Computed values

| Compound | Space group | Case | Functional | Result |
|---|---|---|---|---|
| Nb2WS4Se2 | - | 2D slab | vdW-DF3-opt2 | density of states within about 0.4 eV of the Fermi energy 0.631 states/eV per atom |
| TiS | P63/mmc | Cu substituting for Ti, 1 in 18 | HSE06 | density of states within about 0.4 eV of the Fermi energy 0.473 states/eV per atom |
| ZrTiN2 | #164 | neutral V_Zr defect (site 1 of 2), 48-atom simulation cell | HISS | density of states within about 0.4 eV of the Fermi energy 0.276 states/eV per atom |
| PtNi2Cu3Al6 | #99 | neutral V_Al defect (site 1 of 6), 48-atom simulation cell | PBEsol | density of states within about 0.4 eV of the Fermi energy 0.303 states/eV per atom |
| SrPd4Ag | #216 | - | OFR2 | density of states within about 0.4 eV of the Fermi energy 0.596 states/eV per atom |
| La2IrNi4Sb3 | #115 | neutral V_Ni defect (site 1 of 3), 30-atom simulation cell | GAM | density of states within about 0.4 eV of the Fermi energy 0.948 states/eV per atom |
| La2YSb2 | #127 | - | SG4 | density of states within about 0.4 eV of the Fermi energy 0.921 states/eV per atom |
| Heusler FeCo2Ge | #225 | - | optB86b-vdW | density of states within about 0.4 eV of the Fermi energy 1.179 states/eV per atom; electron spin polarization in an energy window around EF -67.25 %; largest local spin magnetic moment μ_spin 2.778 Bohr magnetons |